Computed values

1. gaseous Hf(OMe)4(OH2), name: aquatetramethoxohafnium: r2SCAN-D4//ωB97X-D3(BJ) (remark: not checked against measurements; more diffuse functions might bind the anion more; the ion is at best metastable) EA_ad 0.00 eV, vertical photodetachment energy of the anion 0.19 eV
2. diamond cubic Si (Fd-3m), Fe on Si's site, net spin 4 μB at charge 0 and 5 μB at charge -1: HISS (remark: the spin is unsure) ΔQ (0/-1) 0.91 amu^½ Å, maximum displacement of any atom between the q = 0 and q = -1 geometries 0.06 Å
3. MoO2Cl2 adsorbate on dimerized Si0.5Ge0.5(100), 2×1 reconstruction, every dimer atom carrying exactly one Cl, coverage 0.82 per nm², reacted: MoO2Cl3 (with Cl from the surface, on Si): r2SCAN+rVV10 (remark: not checked against measurements; one random arrangement of the alloy; other products may be lower) E_ads for reactive adsorption from the gas phase (negative if exothermic) -0.65 eV
4. gaseous In(tBu)3, name: tris(tert-butyl)indium: ωB97M-V//ωB97X-D3(BJ) In 5p character of the added electron's orbital in the geometry-optimised anion 61 %, In 5s character of the added electron's orbital in the geometry-optimised anion 15 %, C 2p character of the added electron's orbital in the geometry-optimised anion 12 %, H 1s character of the added electron's orbital in the geometry-optimised anion 5 %, fraction of the relaxed anion's excess-electron orbital outside the occupied free-atom shells 4 %, excess-electron orbital RMS radius (optimised anion) 2.3 Å
5. amorphous InGaZnO4, O atom (bonded to 1 In, 1 Ga and 2 Zn; 2.71 Å from the defect) at an O vacancy holding one H (charge +1; as H on metal; the missing O was bonded to 2 In and 2 Zn; nearest metals In at 2.0 Å, Zn at 2.2 Å, Zn at 2.2 Å, In at 2.6 Å and Zn at 3.2 Å): r2SCAN (remark: not checked against measurements; a learned potential made the glass; without the cell's charged background, about 0.2 eV higher per unit of positive charge; with the core hole its sign may differ) O 1s binding energy shift in the initial-state approximation, relative to the O mean in the pristine film 0.56 eV, O 1s binding energy shift in the initial-state approximation, relative to the same atom without the defect 0.36 eV
6. TaN (P-6m2), WC-type crystal, [-12-10] shear loading on (10-10), cell otherwise free to relax: RPBE (remark: the same calculation in r2SCAN missed its lab check) theoretical shear strength at the first true-stress peak 40.4 GPa
7. amorphous In-Ga-Zn oxide (In:Ga:Zn = 3:1:2), O atom (neighbours Zn at 1.86 Å (which has 4 O), Zn at 1.90 Å (4 O), In at 2.07 Å (5 O); 3.94 Å from the defect) at an O vacancy holding two H (charge 0; as two H on metals; the missing O was bonded to 1 In, 1 Ga and 2 Zn; nearest metals Zn at 1.9 Å, Ga at 1.9 Å, Zn at 2.2 Å, In at 2.8 Å and Ga at 3.4 Å): LAK ΔSCF on r2SCAN geometries (remark: not checked against measurements; a learned potential made the glass) ΔEB(O 1s) with respect to the pristine-film O average -0.54 eV
8. HfCp(NMe2)3 adsorbed on a free monolayer of MoS2, with one top S in 16 missing, coverage 0.72 per nm², intact: r2SCAN+rVV10 (remark: the gap nearly closes, so it's sensitive to the cell and method) smallest interatomic distance between non-bonded adsorbate H and surface S atoms 2.75 Å, largest change in d(Hf–C) from the free to the adsorbed molecule -0.052 Å, largest change in d(Hf–N) from the free to the adsorbed molecule 0.030 Å